Simulation summary

- potassium tribromide (space group P-1, #2), (010) surface, thickness t = 12.3 Å: r²SCAN surface energy γ 0.1 J m⁻²
- AgCu3 (space group P4/mmm, #123), neutral missing Cu atom (next to 12 Cu), simulation box of 32 atoms: optB86b-vdW density of electronic states g(E) within roughly 0.4 eV on either side of the Fermi level 0.291 states/eV per atom
- Al4Zr4Te3Se (space group I4mm, #107): SCAN+rVV10 density of electronic states g(E) within roughly 0.4 eV on either side of the Fermi level 0.646 states/eV per atom
- ZrTiSe3Te (space group P3m1), Hf substituting for Ti, 1 in 4: r2SCAN+D3(BJ) (remark: doubtful) density of electronic states g(E) within roughly 0.4 eV on either side of the Fermi level 0.233 states/eV per atom
- InGa2Te4 (space group I-42m), (101) surface, 16.3 Å film: rev-vdW-DF2 work function 5.2 eV
- Sr4Fe3IrSi4 (space group P-4m2, #115): GGA-PBEsol density of electronic states g(E) within roughly 0.4 eV on either side of the Fermi level 0.804 states/eV per atom
- Fe3Al2 (space group Fdd2, #43), (100) surface, thickness t = 4.3 Å: r²SCAN (remark: doubtful: it includes the strain energy of another functional's geometry) surface energy γ 1.8 J m⁻²
- Nb6RhAu (space group Pm-3), V substituting for Nb, 1 in 24: r2SCAN+SOC (remark: doubtful: it includes the strain energy of another functional's geometry) substitution energy E_sub 0.2 eV